Relaxed structures from a DFT study of these cases:
- an O vacancy with added H near the interface of amorphous HfO2 on amorphous SiO2
- an O vacancy near the interface of amorphous HfO2 on amorphous SiO2

They can include metastable forms and reference structures, such as a clean host or a free molecule. Learned potentials proposed many of the starting structures, and made any amorphous part.

A periodic cell (HHf40O149Si35, charge -1), relaxed in r2SCAN:
225
Lattice="11 0 0 0 11 0 0 0 24.3671" pbc="T T T"
O 7.009 3.647 0.087
Hf 7.976 7.373 0.139
Si 8.025 2.36 0.16
Hf 3.213 10.716 0.297
O 0.748 8.589 0.499
O 1.115 3.304 0.597
O 7.076 1.198 0.861
Hf 4.282 7.561 0.966
O 9.321 2.813 1.062
Hf 10.541 4.703 1.137
O 8.659 5.75 1.317
O 6.194 8.058 1.266
Hf 10.745 10.189 1.265
O 1.464 0.24 1.373
O 9.009 8.671 1.456
Hf 7.338 10.107 1.542
O 3.9 0.845 1.903
O 3.421 9.277 1.896
O 9.126 0.185 2.018
Hf 2.186 2.143 2.107
O 4.149 3.298 2.398
O 0.51 5.978 2.36
O 3.345 6.696 2.52
Hf 5.646 1.913 2.606
O 7.382 2.926 2.897
O 5.854 10.811 2.881
Hf 7.754 4.921 3.014
O 0.18 9.091 3.021
O 0.266 1.778 3.098
Hf 9.289 1.95 3.154
O 9.759 4.187 3.212
Hf 1.619 7.635 3.344
O 1.802 3.759 3.376
O 5.812 5.427 3.434
O 7.649 9.281 3.399
Hf 3.769 4.917 3.59
Hf 9.36 8.29 3.626
Hf 3.67 10.488 3.551
O 2.579 1.118 4.016
O 8.197 6.648 4.024
O 8.283 0.644 4.436
Hf 0.28 5.067 4.39
O 2.732 8.843 4.507
O 5.418 1.721 4.561
O 10.906 7.124 4.637
O 2.158 6.05 4.672
Hf 6.689 10.242 4.884
Hf 1.106 2.099 5.073
O 7.497 4.432 5.224
O 4.696 10.285 5.214
O 9.933 2.49 5.276
O 3.851 3.94 5.348
Hf 6.529 6.348 5.383
O 6.148 8.307 5.364
O 9.247 8.947 5.556
O 0.267 0.284 5.656
O 4.544 6.347 5.723
O 1.223 3.977 5.831
O 10.036 5.302 6.105
Hf 9.225 0.466 6.22
Hf 4.444 2.194 6.245
Hf 4.167 8.461 6.227
Hf 8.786 3.753 6.537
Hf 2.747 5.292 6.633
Hf 9.869 7.284 6.643
O 2.406 1.725 6.695
O 7.359 10.697 6.746
O 7.772 6.601 7.012
O 8.347 1.928 7.242
O 2.94 9.888 7.169
Hf 1.028 10.24 7.165
O 0.575 8.26 7.293
O 4.895 0.635 7.504
O 5.849 2.949 7.474
O 3.167 7.112 7.577
O 10.027 10.487 7.853
O 3.333 3.83 8.009
O 1.18 5.632 7.96
O 5.101 8.82 7.951
O 0.06 3.013 8.137
Hf 6.746 1.024 8.289
Hf 1.864 2.331 8.645
O 8.663 4.263 8.581
O 9.728 6.695 8.66
O 1.298 0.354 8.832
O 5.658 5.666 8.766
Hf 1.615 7.449 9.016
Hf 3.988 10.541 8.991
Hf 7.759 6.168 9.07
Hf 4.979 3.85 9.247
Hf 10.747 4.716 9.151
Hf 4.744 7.502 9.413
O 8.502 0.971 9.648
O 3.61 1.64 9.594
O 3.063 8.823 9.572
O 5.989 10.605 9.624
O 6.838 7.784 9.699
Hf 10.225 10.697 9.844
O 6.243 2.378 9.926
O 0.404 8.883 10.03
O 3.146 6.342 10.125
O 1.433 3.648 10.377
O 0.578 6.189 10.409
Hf 8.19 2.797 10.544
O 9.046 9.278 10.737
O 7.17 4.663 10.812
O 9.917 3.812 10.896
Hf 7.064 9.437 11.028
O 10.881 1.056 11.083
O 4.042 3.873 11.063
O 8.69 6.491 11.19
O 5.019 8.505 11.241
Hf 10.345 7.687 11.32
O 3.907 10.831 11.359
Hf 4.122 1.904 11.61
Hf 2.292 5.447 11.681
Hf 0.3 2.735 11.934
Si 7.462 5.755 12.029
H 6.21 6.488 12.036
O 7.356 0.028 12.114
Si 4.243 9.522 12.261
O 8.098 2.451 12.447
O 2.34 1.92 12.528
O 1.079 7.012 12.544
O 5.577 1.819 12.912
O 3.584 6.08 13.027
O 2.957 8.916 13.011
Si 7.112 1.298 13.054
O 0.973 4.389 13.166
O 10.04 8.12 13.25
O 5.318 9.81 13.442
O 7.852 5.413 13.561
Si 6.582 8.685 13.662
O 0.232 2.014 13.844
Si 0.319 7.412 13.939
Si 1.688 1.381 13.969
O 1.558 10.799 14.035
O 5.731 7.339 14.212
Si 4.549 6.228 14.294
Si 2.285 9.419 14.391
O 5.087 4.695 14.537
O 7.534 0.972 14.574
O 9.642 3.976 14.628
Si 0.177 4.52 14.616
O 0.048 6.117 14.84
O 1.172 8.388 14.886
O 7.467 9.323 14.932
Si 8.304 4.794 15.005
O 2.723 1.889 15.078
O 3.346 9.612 15.577
Si 7.845 10.757 15.579
O 7.18 3.826 15.667
O 3.758 6.581 15.695
Si 5.577 3.92 15.874
O 0.84 3.946 15.969
O 4.983 2.439 16.149
O 8.621 5.881 16.205
O 9.372 10.918 16.159
Si 3.487 1.955 16.496
O 0.451 1.434 16.869
O 6.933 10.986 16.896
O 4.997 4.76 17.149
Si 3.46 9.974 17.133
Si 1.029 2.939 17.213
Si 4.395 6.271 17.152
O 3.402 0.565 17.287
Si 10.131 0.627 17.397
O 2.628 2.94 17.454
O 5.706 7.155 17.451
O 4.882 9.553 17.708
Si 8.913 5.773 17.803
O 2.399 9.152 18.035
Si 6.284 10.197 18.111
O 9.245 1.721 18.227
O 8.874 4.227 18.238
O 10.274 6.5 18.313
O 3.303 6.618 18.292
O 10.5 10.524 18.532
O 0.291 3.374 18.591
O 7.151 8.939 18.66
O 7.811 6.425 18.754
Si 6.585 7.424 18.768
Si 9.731 3.088 18.956
Si 2.642 7.902 19.046
O 6.091 0.232 19.326
O 1.249 7.445 19.646
Si 10.684 7.154 19.745
Si 9.973 10.162 20.022
O 9.931 8.551 20.107
O 5.817 7.107 20.152
O 3.571 8.388 20.301
O 8.52 10.781 20.352
Si 7.072 0.455 20.572
O 9.547 3.033 20.575
O 7.174 2.046 20.776
O 10.414 6.148 21.005
O 10.977 10.832 21.12
Si 4.648 7.541 21.174
Si 8.282 2.89 21.581
O 3.859 6.256 21.772
O 6.378 10.835 21.876
O 7.674 4.329 21.988
O 5.363 8.442 22.332
O 0.943 7.546 22.499
Si 0.396 0.275 22.61
O 0.912 1.832 22.634
Si 10.583 6.589 22.57
O 5.117 4.187 22.738
O 2.517 4.076 22.806
Si 3.793 5.109 22.934
O 8.564 2.105 22.996
Si 6.072 9.748 22.996
O 1.71 10.254 22.99
O 9.313 7.427 23.077
Si 6.609 4.61 23.188
Si 1.569 8.616 23.501
Si 1.867 2.789 23.562
O 6.678 6.139 23.629
O 10.765 5.386 23.655
O 7.418 9.383 23.846
O 10.362 10.908 23.768
O 3.141 8.535 23.88
O 5.106 10.401 24.119
O 2.964 1.786 24.213
O 3.846 5.868 24.353

A periodic cell (HHf40O149Si35, charge -1), relaxed in r2SCAN:
225
Lattice="11 0 0 0 11 0 0 0 24.3671" pbc="T T T"
O 7.062 3.699 0.086
Si 8.041 2.398 0.202
Hf 8.007 7.387 0.154
Hf 3.26 10.801 0.312
O 0.83 8.668 0.498
O 1.166 3.335 0.564
O 7.094 1.26 0.941
Hf 4.313 7.62 0.946
O 9.346 2.838 1.092
Hf 10.577 4.703 1.142
O 6.227 8.058 1.223
Hf 10.802 10.281 1.216
O 1.511 0.341 1.323
O 9.052 8.761 1.379
O 8.679 5.866 1.472
Hf 7.316 10.145 1.505
O 3.955 0.914 1.919
O 3.394 9.324 1.903
O 9.165 0.208 2
Hf 2.271 2.25 2.12
O 0.583 6.009 2.252
O 4.306 3.366 2.462
O 3.42 6.749 2.514
Hf 5.714 1.957 2.737
O 5.833 10.801 2.919
O 7.445 3.009 2.999
O 0.21 9.173 2.957
O 0.333 1.882 3.099
Hf 9.3 1.953 3.142
O 1.966 3.949 3.202
O 9.838 4.191 3.224
Hf 7.861 5.01 3.235
Hf 1.64 7.701 3.248
O 7.569 9.175 3.287
Hf 9.357 8.319 3.422
Hf 3.699 10.525 3.548
Hf 3.856 5.013 3.64
O 5.939 5.474 3.636
O 2.57 1.129 3.983
O 8.193 0.608 4.337
Hf 0.412 5.055 4.279
O 8.345 6.701 4.302
O 10.914 7.157 4.41
O 2.712 8.866 4.489
O 5.368 1.716 4.656
O 2.157 6.102 4.671
Hf 6.668 10.106 4.855
Hf 1.077 1.905 5.12
O 9.966 2.293 5.225
O 4.684 10.211 5.234
O 9.266 9.113 5.311
O 3.888 3.935 5.359
O 7.648 4.456 5.429
O 6.131 8.185 5.411
O 4.442 6.335 5.602
O 1.27 3.857 5.695
Hf 6.483 6.231 5.681
O 0.285 0.134 5.782
O 10.196 5.309 5.988
Hf 9.17 0.358 6.098
Hf 4.08 8.395 6.148
Hf 9.817 7.298 6.213
Hf 4.441 2.238 6.369
Hf 9.077 3.645 6.589
Hf 2.725 5.199 6.605
O 2.435 1.667 6.69
O 7.265 10.677 6.685
O 8.039 6.792 7.039
O 8.328 1.864 7.137
O 0.419 8.005 7.178
O 2.74 9.737 7.374
Hf 0.779 10.03 7.377
O 4.862 0.6 7.541
O 3.12 7.04 7.479
O 5.887 2.927 7.623
O 9.737 10.349 7.795
O 5.069 8.757 7.863
O 0.014 3.068 8.002
O 3.39 3.72 7.969
O 1.217 5.509 8.04
O 5.804 5.784 8.064
Hf 6.737 0.996 8.26
O 8.815 4.311 8.466
Hf 1.824 2.256 8.569
O 0.826 0.507 8.757
Hf 7.757 6.085 8.942
Hf 1.675 7.399 8.888
Hf 4.077 10.347 8.98
Hf 5.075 4.042 9.26
Hf 10.797 4.642 9.271
Hf 4.922 7.385 9.319
O 9.739 6.501 9.378
O 3.299 1.231 9.555
O 8.437 1.31 9.615
O 0.429 8.928 9.576
O 6.093 10.478 9.555
O 6.951 7.696 9.712
O 3.21 8.508 9.689
Hf 9.985 10.997 9.733
O 3.78 5.807 9.937
O 5.921 2.254 10.089
O 6.851 4.683 10.202
O 1.346 3.529 10.309
O 1.043 6.253 10.53
O 9.042 9.42 10.537
Hf 7.887 2.974 10.693
O 9.791 3.729 10.945
Hf 10.272 7.792 10.899
O 3.949 3.631 11.019
O 10.776 0.924 11.243
Hf 7.116 9.35 11.186
O 5.18 8.199 11.279
O 4.017 10.541 11.323
Hf 4.195 1.649 11.424
Hf 2.571 5.071 11.464
O 7.207 0.242 11.833
Hf 0.24 2.644 11.95
O 8.588 7.145 11.916
Si 4.32 9.224 12.214
O 2.357 1.864 12.344
O 7.693 2.636 12.584
O 0.274 7.866 12.57
H 8.039 9.314 12.823
Si 6.909 1.264 13.03
O 5.32 1.586 13.037
O 1.059 4.351 13
O 3.436 5.892 13.034
O 3.053 8.699 13.056
O 5.578 9.556 13.242
Si 8.188 7.291 13.498
O 0.34 1.921 13.826
Si 1.857 1.412 13.851
O 1.974 10.837 14.001
O 7.824 5.777 14.057
Si 0.016 7.621 14.136
Si 6.393 8.455 14.193
O 9.712 4.058 14.301
Si 0.273 4.567 14.45
Si 4.281 6.017 14.397
O 5.261 7.306 14.448
O 9.441 7.849 14.412
Si 2.353 9.34 14.379
O 7.448 0.805 14.482
O 5.047 4.592 14.604
O 0.385 6.152 14.659
O 2.809 2.141 14.916
O 1.025 8.614 14.915
Si 8.435 4.714 15.088
O 7.022 9.356 15.418
O 3.445 9.336 15.569
O 7.239 3.771 15.703
Si 7.664 10.83 15.727
O 0.783 3.938 15.847
O 3.437 6.231 15.792
Si 5.629 3.895 15.95
O 9.218 10.952 16.225
O 4.965 2.446 16.291
Si 3.416 1.994 16.401
O 9.117 5.423 16.383
O 0.322 1.481 16.842
O 6.857 0.323 17.043
O 3.103 0.516 16.95
Si 0.934 2.981 17.129
Si 3.395 9.944 17.059
O 5.136 4.826 17.212
Si 4.228 6.184 17.213
Si 10.019 0.695 17.424
O 2.534 2.928 17.397
O 5.312 7.37 17.445
O 4.792 9.861 17.785
Si 8.931 5.726 17.943
O 2.4 9.052 17.97
O 9.175 1.835 18.25
O 7.618 6.565 18.201
Si 6.214 10.409 18.187
O 3.145 6.453 18.393
O 0.191 3.501 18.483
O 10.193 6.572 18.478
O 7.054 9.064 18.543
Si 6.452 7.556 18.58
O 10.399 10.596 18.559
O 8.732 4.362 18.78
Si 9.717 3.132 19.07
Si 2.621 7.858 19.053
O 6.042 0.305 19.5
O 1.223 7.565 19.738
Si 10.67 7.24 19.859
O 5.914 7.162 20.064
Si 9.944 10.233 20.071
O 3.634 8.38 20.223
O 9.901 8.628 20.205
O 8.487 10.814 20.447
Si 7.073 0.547 20.694
O 9.714 2.905 20.691
O 7.248 2.136 20.816
O 10.423 6.199 21.084
Si 4.742 7.582 21.102
O 0.011 10.918 21.092
Si 8.4 2.893 21.648
O 3.978 6.299 21.733
O 6.379 0.009 22.035
O 7.834 4.357 22.024
O 5.427 8.542 22.237
O 1.017 7.546 22.547
Si 0.466 0.34 22.578
O 1.014 1.882 22.604
Si 10.629 6.634 22.637
O 5.214 4.226 22.692
O 2.605 4.136 22.794
Si 3.896 5.158 22.901
Si 6.109 9.789 23.024
O 1.766 10.301 22.952
O 8.594 2.086 23.059
O 9.396 7.511 23.147
Si 6.703 4.64 23.163
Si 1.953 2.843 23.544
Si 1.637 8.673 23.489
O 6.769 6.179 23.56
O 10.754 5.393 23.676
O 10.42 10.976 23.723
O 7.469 9.4 23.828
O 3.211 8.602 23.851
O 3.068 1.853 24.188
O 5.192 10.351 24.247
O 3.947 5.929 24.315

A periodic cell (HHf40O149Si35, charge +3), relaxed in r2SCAN:
225
Lattice="11 0 0 0 11 0 0 0 24.3671" pbc="T T T"
O 5.285 10.153 0.008
O 7.043 3.73 0.093
Hf 8.103 7.381 0.103
Si 8 2.408 0.204
Hf 3.329 10.791 0.196
O 1.265 3.285 0.531
O 0.812 8.736 0.46
O 7.035 1.28 0.939
Hf 4.406 7.654 0.878
O 9.339 2.847 1.057
Hf 10.691 4.644 1.123
O 1.657 0.293 1.242
O 6.33 8.015 1.245
Hf 10.846 10.378 1.26
O 8.804 5.84 1.401
O 9.095 8.758 1.355
Hf 7.304 10.094 1.456
O 4.025 0.896 1.832
O 9.087 0.184 1.933
O 3.375 9.252 1.899
Hf 2.291 2.142 2.025
O 0.727 5.931 2.255
O 3.531 6.725 2.449
O 4.245 3.388 2.473
Hf 5.715 1.965 2.644
O 0.265 1.564 2.902
O 7.435 3.037 2.938
O 0.282 9.172 2.923
O 5.857 10.792 2.89
Hf 9.313 1.921 3.046
Hf 7.968 4.989 3.079
Hf 1.738 7.703 3.148
O 9.888 4.179 3.199
O 7.633 9.205 3.287
O 1.67 3.57 3.371
Hf 9.423 8.333 3.353
O 6.043 5.527 3.548
Hf 3.752 10.481 3.47
Hf 4.058 5.093 3.614
O 2.627 1.067 3.895
O 8.403 6.698 4.222
O 8.233 0.643 4.32
Hf 0.47 5.065 4.274
O 0.006 7.168 4.371
O 2.766 8.799 4.502
O 5.464 1.686 4.603
O 2.281 6.029 4.581
Hf 6.712 10.177 4.793
Hf 1.175 2.053 4.907
O 10.047 2.358 5.13
O 4.716 10.199 5.19
O 3.938 3.912 5.297
O 9.387 9.134 5.264
O 7.683 4.455 5.378
O 6.228 8.241 5.387
O 0.338 0.219 5.537
O 4.59 6.312 5.534
Hf 6.649 6.291 5.512
O 1.315 3.917 5.806
Hf 9.267 0.4 6.013
O 10.241 5.347 5.955
Hf 9.914 7.356 6.147
Hf 4.209 8.369 6.074
Hf 4.512 2.214 6.256
Hf 9.134 3.674 6.451
Hf 2.813 5.174 6.54
O 2.486 1.644 6.555
O 7.381 10.687 6.652
O 8.132 6.814 6.999
Hf 0.931 10.107 7.019
O 8.468 1.883 7.143
O 0.503 8.072 7.171
O 2.845 9.65 7.32
O 4.938 0.581 7.466
O 5.969 2.91 7.542
O 3.264 7.008 7.451
O 9.938 10.311 7.667
O 3.463 3.716 7.934
O 5.17 8.752 7.858
O 1.266 5.573 8.023
Hf 6.833 1.017 8.125
O 0.099 3.024 8.059
O 5.854 5.758 8.128
Hf 1.906 2.232 8.417
O 8.941 4.33 8.361
O 1.04 0.374 8.567
Hf 7.823 5.983 8.833
Hf 1.786 7.453 8.761
Hf 4.054 10.364 8.858
Hf 5.186 4.005 9.184
Hf 10.887 4.638 9.222
Hf 5.002 7.384 9.285
O 3.397 1.292 9.466
O 6.142 10.498 9.478
O 8.47 0.998 9.626
O 9.694 6.416 9.627
Hf 10.229 10.762 9.616
O 3.309 8.504 9.689
O 0.517 8.914 9.709
O 7.053 7.568 9.8
O 3.858 5.832 9.924
O 6.037 2.191 10.008
O 7.016 4.58 10.19
O 1.452 3.607 10.292
O 1.157 6.346 10.493
Hf 8.027 2.784 10.575
O 9.164 9.265 10.626
Hf 7.142 9.438 10.752
O 9.848 3.673 10.876
Hf 10.509 7.723 10.907
O 10.971 0.945 10.951
O 4.086 3.656 10.963
O 3.985 10.586 11.183
Hf 4.255 1.682 11.318
Hf 2.669 5.083 11.335
O 5.349 8.368 11.306
Hf 0.329 2.613 11.816
H 7.919 6.257 11.86
Si 4.292 9.312 12.104
O 2.43 1.942 12.283
O 8.562 6.8 12.349
O 7.327 10.643 12.271
O 7.949 2.219 12.426
O 0.255 7.716 12.727
O 5.481 1.504 12.838
O 2.991 8.645 12.874
Si 7.006 1.028 13.045
O 0.838 4.37 13.006
O 3.417 5.82 13.027
O 5.127 9.792 13.441
O 0.324 1.746 13.643
Si 1.885 1.434 13.746
Si 8.765 6.51 13.943
O 2.259 10.889 13.957
O 9.466 4.902 14.242
Si 2.487 9.364 14.23
O 5.241 7.325 14.327
Si 0.243 7.596 14.312
Si 4.256 5.986 14.376
Si 0.25 4.683 14.465
O 7.338 0.838 14.617
O 5.054 4.588 14.645
O 9.624 7.658 14.645
Si 5.353 8.873 14.733
O 2.696 2.269 14.844
O 7.489 6.053 14.803
O 0.7 6.166 14.892
O 1.212 8.714 14.95
Si 8.196 4.762 15.53
O 3.749 9.249 15.461
O 6.675 9.395 15.487
O 0.344 3.715 15.725
O 3.425 6.265 15.757
Si 7.471 10.838 15.848
O 7.106 3.655 15.88
Si 5.465 3.843 16.033
Si 3.22 1.976 16.335
O 4.776 2.412 16.327
O 9.016 10.787 16.339
O 2.945 0.414 16.684
O 9.173 5.111 16.713
O 0.107 1.343 16.853
Si 3.373 9.925 17.037
O 6.694 0.384 17.148
Si 0.661 2.86 17.085
Si 4.136 6.183 17.223
O 2.27 2.847 17.309
O 5 4.802 17.263
O 5.219 7.394 17.387
Si 9.824 0.586 17.518
O 2.365 8.941 17.77
O 4.69 9.944 17.861
O 7.501 6.5 18.08
Si 8.837 5.652 18.215
O 8.997 1.781 18.287
Si 6.134 10.43 18.311
O 10.977 3.457 18.423
O 3.038 6.427 18.373
Si 6.387 7.544 18.53
O 6.979 9.055 18.488
O 10.056 6.589 18.616
O 10.229 10.522 18.657
Si 2.553 7.857 19.007
O 8.583 4.324 19.074
Si 9.575 3.045 19.151
O 5.943 0.244 19.652
O 1.132 7.71 19.666
O 5.863 7.144 20
Si 10.63 7.267 19.959
O 3.605 8.396 20.121
Si 9.832 10.2 20.204
O 9.806 8.596 20.369
O 8.368 10.765 20.579
O 9.701 2.757 20.743
Si 6.988 0.559 20.827
O 7.195 2.146 20.844
Si 4.7 7.602 21.045
O 10.542 6.144 21.116
O 10.938 10.922 21.135
Si 8.378 2.855 21.69
O 3.939 6.329 21.67
O 7.897 4.348 22.056
O 6.276 0.085 22.184
O 5.413 8.573 22.151
O 1.052 1.911 22.541
O 1.119 7.529 22.54
Si 0.482 0.379 22.58
O 5.255 4.283 22.624
Si 10.762 6.588 22.663
O 2.651 4.154 22.757
Si 3.924 5.191 22.847
O 1.78 10.324 22.899
Si 6.132 9.736 23.03
O 8.529 2.025 23.08
Si 6.729 4.671 23.15
O 9.52 7.458 23.149
Si 2.03 2.835 23.467
O 6.811 6.214 23.53
Si 1.649 8.71 23.473
O 10.907 5.348 23.688
O 7.532 9.341 23.742
O 10.482 0.083 23.781
O 3.233 8.66 23.821
O 3.15 1.813 24.062
O 3.997 5.982 24.25

A periodic cell (HHf40O149Si35, charge +3), relaxed in r2SCAN:
225
Lattice="11 0 0 0 11 0 0 0 24.3671" pbc="T T T"
O 5.276 10.152 -0.001
O 7.062 3.695 0.1
Hf 8.105 7.359 0.109
Si 8.04 2.383 0.197
Hf 3.314 10.751 0.223
O 0.832 8.663 0.445
O 1.268 3.284 0.547
O 7.08 1.238 0.912
Hf 4.412 7.619 0.899
O 9.37 2.828 1.063
Hf 10.688 4.647 1.127
Hf 10.845 10.28 1.224
O 1.626 0.257 1.277
O 6.336 8.007 1.266
O 8.802 5.781 1.356
O 9.11 8.712 1.378
Hf 7.337 10.074 1.468
O 4.017 0.855 1.843
O 9.146 0.164 1.948
O 3.382 9.225 1.905
Hf 2.299 2.134 2.038
O 0.689 5.947 2.292
O 4.253 3.332 2.427
O 3.514 6.692 2.461
Hf 5.733 1.924 2.608
O 7.458 2.972 2.919
O 0.29 9.123 2.932
O 5.884 10.775 2.874
O 0.324 1.667 2.957
Hf 7.935 4.938 3.029
Hf 9.351 1.908 3.059
O 9.886 4.174 3.209
Hf 1.75 7.671 3.182
O 7.677 9.213 3.31
O 1.801 3.646 3.382
Hf 9.441 8.297 3.404
O 5.987 5.456 3.499
Hf 3.749 10.468 3.48
Hf 3.97 4.997 3.588
O 2.655 1.076 3.924
O 8.359 6.658 4.13
O 8.279 0.621 4.338
Hf 0.453 5.066 4.306
O 10.994 7.149 4.463
O 2.764 8.804 4.511
O 5.487 1.674 4.573
O 2.272 6.039 4.608
Hf 6.731 10.178 4.794
Hf 1.196 2.067 4.935
O 10.06 2.36 5.154
O 4.739 10.197 5.173
O 3.954 3.92 5.322
O 7.65 4.423 5.317
O 9.405 9.07 5.332
Hf 6.632 6.29 5.405
O 6.232 8.243 5.36
O 0.367 0.217 5.555
O 4.592 6.316 5.595
O 1.325 3.931 5.816
Hf 9.308 0.384 6.036
O 10.214 5.318 5.999
Hf 4.212 8.375 6.085
Hf 4.521 2.191 6.217
Hf 9.927 7.325 6.264
Hf 9.072 3.661 6.434
O 2.509 1.666 6.568
Hf 2.822 5.204 6.582
O 7.419 10.635 6.664
O 8.049 6.702 6.972
Hf 0.988 10.05 6.999
O 8.467 1.852 7.134
O 0.535 8.044 7.25
O 2.924 9.745 7.186
O 4.968 0.579 7.433
O 5.997 2.869 7.515
O 3.23 7.049 7.521
O 9.996 10.322 7.694
O 5.15 8.762 7.867
O 3.452 3.727 7.95
Hf 6.86 0.963 8.112
O 0.091 2.968 8.06
O 1.261 5.539 8.051
O 5.696 5.713 8.294
Hf 1.898 2.223 8.437
O 8.882 4.248 8.374
O 1.184 0.269 8.596
Hf 4.007 10.415 8.81
Hf 7.763 5.939 8.855
Hf 1.754 7.356 8.969
Hf 5.205 3.878 9.139
Hf 10.842 4.619 9.202
Hf 4.866 7.388 9.257
O 9.655 6.453 9.426
O 3.464 1.36 9.48
O 6.124 10.48 9.471
O 8.475 0.945 9.616
Hf 10.313 10.652 9.642
O 6.966 7.607 9.678
O 3.229 8.667 9.657
O 0.441 8.813 9.818
O 6.052 2.129 10.03
O 3.414 6.133 10.011
O 7.002 4.485 10.134
O 1.436 3.55 10.278
Hf 8.077 2.759 10.494
O 0.893 6.183 10.582
Hf 7.117 9.339 10.644
O 9.104 9.286 10.656
O 10.993 0.935 10.919
O 4.085 3.749 10.914
O 9.852 3.674 10.87
Hf 10.327 7.594 11.014
Hf 4.268 1.748 11.333
O 5.297 8.369 11.287
O 4.018 10.659 11.264
Hf 2.548 5.054 11.41
Hf 0.311 2.594 11.806
Si 4.254 9.317 12.091
O 8.709 6.874 12.213
O 2.446 1.985 12.296
O 8.076 2.145 12.37
O 7.188 10.592 12.398
O 0.338 7.812 12.712
O 5.531 1.607 12.865
O 2.997 8.666 12.912
H 6.436 10.153 12.937
O 0.866 4.356 12.982
Si 7.045 1.149 13.082
O 3.369 5.825 13.058
O 5.173 9.731 13.447
O 0.333 1.737 13.641
Si 1.898 1.459 13.754
Si 8.781 6.571 13.752
O 2.282 10.913 13.965
O 9.495 4.904 14.174
Si 0.242 7.619 14.29
Si 2.457 9.384 14.254
Si 0.239 4.705 14.429
Si 4.216 5.976 14.396
O 5.206 7.314 14.373
O 7.365 0.866 14.633
O 5.022 4.586 14.646
O 7.509 6.086 14.632
O 9.636 7.639 14.625
O 2.721 2.286 14.848
O 0.732 6.179 14.831
Si 5.327 8.841 14.806
O 1.2 8.732 14.986
Si 8.219 4.842 15.415
O 3.749 9.281 15.479
O 6.663 9.427 15.491
O 0.353 3.734 15.692
O 7.132 3.727 15.813
O 3.401 6.257 15.787
Si 7.477 10.857 15.873
Si 5.497 3.877 16.028
Si 3.241 2.011 16.344
O 4.8 2.447 16.342
O 9.021 10.798 16.349
O 9.158 5.195 16.635
O 2.961 0.448 16.701
O 0.119 1.365 16.839
Si 0.666 2.892 17.055
Si 3.371 9.958 17.068
O 6.69 0.41 17.158
Si 4.147 6.199 17.233
O 2.275 2.883 17.3
O 5.046 4.84 17.263
O 5.213 7.438 17.368
Si 9.847 0.602 17.516
O 2.373 8.96 17.795
O 4.688 9.976 17.893
O 7.495 6.538 18.058
Si 8.827 5.679 18.151
O 9.011 1.788 18.284
Si 6.136 10.46 18.331
O 10.971 3.493 18.385
O 3.067 6.44 18.401
Si 6.383 7.572 18.519
O 6.979 9.083 18.489
O 10.049 6.594 18.597
O 10.26 10.532 18.647
O 8.565 4.34 18.996
Si 2.555 7.864 19.026
Si 9.572 3.079 19.116
O 5.959 0.268 19.674
O 1.126 7.696 19.658
Si 10.62 7.26 19.944
O 5.848 7.159 19.98
O 3.588 8.398 20.161
Si 9.856 10.202 20.191
O 9.809 8.598 20.354
O 8.399 10.783 20.567
O 9.711 2.814 20.713
Si 7.019 0.57 20.841
O 7.218 2.157 20.86
O 10.523 6.138 21.103
Si 4.705 7.599 21.055
O 10.97 10.91 21.124
Si 8.407 2.878 21.685
O 3.965 6.313 21.687
O 7.906 4.36 22.07
O 5.435 8.569 22.149
O 6.323 0.079 22.198
O 1.123 7.508 22.509
Si 0.493 0.348 22.581
O 1.05 1.885 22.566
O 5.262 4.254 22.642
Si 10.761 6.572 22.651
O 2.663 4.123 22.764
Si 3.933 5.166 22.858
O 1.793 10.292 22.911
Si 6.142 9.732 23.04
O 8.589 2.041 23.069
Si 6.734 4.651 23.168
O 9.52 7.439 23.151
Si 2.028 2.816 23.488
Si 1.671 8.665 23.458
O 6.794 6.192 23.563
O 10.924 5.34 23.684
O 10.477 0.018 23.761
O 3.249 8.617 23.824
O 7.537 9.324 23.763
O 3.132 1.786 24.102
O 3.995 5.949 24.266
